HSE06 hybrid DFT run on trigonal Cs2PdC2(11-20) surface [P-3m1], slab thickness = 8.6 Å finished: calculated lowest direct bandgap = 1.933 eV